- tetragonal NaAuB2Te4 [I422]: PBEsol ρ 7.064 g/cm³, mean nearest-neighbor separation 2.454 Å, a-axis lattice constant 7.686 Å, lattice parameter c 5.985 Å, mean bond length between the Au site and its 10 nearest neighbours 3.207 Å